DFT results

formula & symmetry & system & theory & remark & result & experimental value \\
\hline
TiW & Pm-3m, No. 221 & neutral tungsten-site vacancy, 32-atom supercell & PW91 & - & N(E) within ~0.4 eV of E$_F$ 1.437 states/eV per atom & - \\
C$_2$SiTa & P3m1, No. 156 & phosphorus-for-carbon substitution (next to 1 Si and 3 Ta), 1 of 16 replaced & DFT (PBEsol) & - & length of lattice vector a 3.221 Å; c 11.13 Å; average of the 4 shortest interatomic distances from the doping site 2.320 Å; volume change per atom 2.760 % & - \\
Cu & Fm-3m & (111) surface, 10.3 Å film & PW91 & - & N(E) within ~0.2 eV of E$_F$ 0.315 states/eV per atom & - \\
Ga$_5$InSe$_6$ & Cm, No. 8 & 2D slab, 2-layer stack & PET-OMat-S+D3(BJ) (machine-learned potential) & - & energy of cleavage 0.31 J/m² & - \\
ordered Sn$_{0.5}$Ge$_{0.5}$Se & - & 2D slab & r2SCAN meta-GGA & doubtful & electron affinity χ 3.13 eV & - \\
(101) GeS$_4$Zn$_2$ surface & I-42m, No. 121 & slab thickness = 9.3 Å & DFT-LDA & - & average nearest-neighbour interatomic distance 2.210 Å; film thickness t from the outermost nuclear positions 8.290 Å; separation of the closest pair of atoms 2.159 Å & - \\
nickel (Ni) & Fm-3m, No. 225 & - & DFT (PBE) & - & N(E) within ~0.4 eV of E$_F$ 1.549 states/eV per atom; near-E$_F$ spin polarization -67.98 %; largest atomic spin magnetic moment 0.682 μB & ordered moment 0.6 μB (fcc, for Ni, 0 K, neutron diffraction) \\
KI & Immm & Se substituting for I, under -2.25% of biaxial strain in the (110) plane, 1 in 16 & DFT (PBEsol) & - & calculated widest DOS gap near the Fermi level E$_F$ 3.176 eV; calculated energy separation between the highest filled and lowest empty states 0.187 eV & undoped KI (NaCl structure, Fm-3m): band gap 6.07 eV \\
schiavinatoite (BNbO$_4$) & - & - & HSE06@PBE & - & calculated minimum direct energy gap 4.892 eV & - \\
(10-10) hexagonal gallium phosphide surface & - & slab thickness = 6.7 Å & DFT (PBE) & - & electron affinity χ 3.76 eV & GaP (F-43m): electron affinity 4 eV (300 K) \\
ordered In$_{0.5}$Ga$_{1.5}$C$_3$N$_6$ & R3, No. 146 & - & DFT (PBEsol) & - & atomic volume 12.1 Å^3/atom & - \\
(010) ordered Mg$_{0.4}$Hg$_{0.4}$Zn$_{0.2}$Te surface & Cm, No. 8 & slab thickness = 9.0 Å & DFT (PBEsol) & - & E$_{surf}$ 0.26 J/m² & - \\